Computed values

FeIn₂S₄ (iron indium sulfide) (I-4) (ε_biax = -1.5% in the (110) plane) was studied in PET-OMat-S (machine-learned potential), where its energy relative to the unstrained structure equals 2.402 meV per atom and its direction-averaged in-plane stress σ_ip (positive for tension) equals -1.078 GPa.

Within HSE06, PtHgF6 (R-3) (-1.6% uniaxial strain along [0001]) is found to have a mean ε_trans of 0.889 %.

Within MACE-MPA-0 (machine-learned potential), the Fe-Co-Pd compound FeCo₃Pd (P-1) (P-1 configuration, 62% heteroatomic pairs) is found to have an E_f of 0.05 eV/atom.

the Pt-Ag compound Pt₅Ag (P4/mmm) (ε_biax = -0.8% in the (100) plane) was studied in rSCAN, where its calculated band gap E_g equals 0.00 eV.

Within rSCAN, the Ag-Cu-Ni-Sn compound Ag₃Cu₂NiSn₂ (R3m) (remark: doubtful: it includes the strain energy of another functional's geometry) is found to have an E_f of 0.08 eV/atom.

Within r2SCAN, the Hf-Au-Zn compound HfAu₅Zn₄ (P4/mmm) is found to have an a of 3.145 Å, a lattice parameter c of 16.51 Å, a crystal density of 14.48 g/cm3, a ⟨d_NN⟩ of 2.754 Å, a shortest Zn–X distance (X in the first shell) of 2.732 Å and a first-shell Zn bond distance (max.) of 2.750 Å.

Within r2SCAN, VNi (P4/mmm) (+1% uniaxial strain along [001], other dimensions held) is found to have a calculated band gap E_g of 0.00 eV.

Within revM06, tetragonal CHN is found to have a calculated band gap E_g of 10.21 eV.